Computed values

HSE06 on r²SCAN geometries gives C self-interstitial at the C-core basal 90° Shockley partial in SiC (P63mc) (4H polytype, Burgers vector 1/3⟨1-100⟩, line along ⟨11-20⟩, glide plane (0001), core structure: glide set, with the single-period reconstruction, one defect per 12.3 Å of line) (remark: the same calculation in r2SCAN missed its lab check in Si; may include the metastable core's own relaxation) a binding energy to the dislocation in charge state 0 (positive = attractive) of 5.65 eV, a binding energy to the dislocation in charge state +2 (positive = attractive) of 4.86 eV, a binding energy to the dislocation in charge state +1 (positive = attractive) of 5.00 eV and a binding energy to the dislocation in charge state -1 (positive = attractive) of 5.98 eV.

HSE06 on r²SCAN geometries gives Co interstitial at the perfect screw dislocation in Si (Fd-3m) (Burgers vector 1/2⟨110⟩, line along ⟨110⟩, core structure: glide set, reconstructed with a double period, one defect per 15.4 Å of line) (remark: the same calculation in r2SCAN missed its lab check; for the charge and state that HSE06 prefers; the clean core has a lower form, which was corrected for) a dislocation binding energy for a Fermi level 0.22 eV above the valence band maximum, positive if attractive of 0.07 eV and a dislocation binding energy for a Fermi level 0.95 eV above the valence band maximum, positive if attractive of 0.39 eV.

HSE06 on r²SCAN geometries predicts that Ge on In's site at the In core of the 90° Shockley partial in InP (F-43m) (Burgers vector 1/6⟨112⟩, line along ⟨110⟩, glide plane (111), core structure: glide set, with the double-period reconstruction, one defect per 16.7 Å of line) (remark: the same calculation in r2SCAN missed its lab check in Si; includes the potential of a charged line, which depends on the cell) has a binding energy to the dislocation in charge state +1 (positive = attractive) of 0.93 eV.

HSE06 on r²SCAN geometries gives Au dopant on the Ge lattice site at the Shockley partial with 90° between its line and Burgers vector in Ge (Fd-3m) (Burgers vector 1/6⟨112⟩, line along ⟨110⟩, glide plane (111), core structure: glide set, with the double-period reconstruction, one defect per 16.1 Å of line) (remark: the same calculation in r2SCAN missed its lab check in Si; an electronic state is unsure) a binding energy to the dislocation in charge state -1 (positive = attractive) of 1.42 eV.

r²SCAN gives Ge_Ga at the perfect screw dislocation in GaAs (F-43m) (Burgers vector 1/2⟨110⟩, line along ⟨110⟩, core structure: glide set, reconstructed with a double period, one defect per 16.0 Å of line) (remark: this method missed its lab check in Si) a dislocation binding energy for a Fermi level 0.14 eV above the valence band maximum, positive if attractive of 0.40 eV and a dislocation binding energy for a Fermi level 0.79 eV above the valence band maximum, positive if attractive of 0.85 eV.